Simulation summary

formula	space group	system	functional	remark	result	experiment
VTa3Si4	Pmm2	-	LDA	-	lattice parameter a 3.145 Å; b 7.872 Å; lattice parameter c 4.769 Å	-
Sn$_{2}$Ge$_{2}$C	Cm, #8	-	MACE-MPA-0 (machine-learned potential)	doubtful: it relaxed to a cell whose proportions differ from the given one's by over 8%	average volume per atom 21.8 A^3/atom	-
hcp zirconium	-	(11-20) slab, film 6.4 angstroms in thickness	r²SCAN+rVV10	doubtful: the cell's symmetry or starting geometry may have kept it from a lower structure	WF 3.31 eV	Zr (P63/mmc): work function = 4.1 eV (thermionic emission)
olivine lithium manganese arsenate	-	-	PBE+U	not the ground state	highest spin moment of any atom 4.702 Bohr magnetons	-
lead zirconate titanate 50/50 (Pb$_{2}$ZrTiO$_{6}$)	Imm2, #44	neutral zirconium-on-titanium antisite, supercell of 40 atoms	PBEsol	-	computed widest band gap in the vicinity of the Fermi level 2.552 eV; computed highest occupied to lowest unoccupied eigenvalue gap 2.552 eV	-
ordered Hf$_{0.5}$Zr$_{0.5}$As$_{2}$	Pmn2$_{1}$, #31	(100) slab, film 3.7 angstroms in thickness	PBEsol	-	average nearest-neighbour interatomic distance 2.559 Å; extent of the slab's atomic coordinates along the surface normal 2.482 Å; separation of the closest pair of atoms 2.488 Å	-
NiFe$_{3}$	Fm-3m, #225	(110) slab, film 7.9 angstroms in thickness	LDA	doubtful: it includes the strain energy of another functional's geometry	surface energy σ 2.93 J m-2	-
Sn$_{2}$SiGeO$_{8}$	Immm, #71	-	rVV10	-	average volume per atom 10.8 A^3/atom	-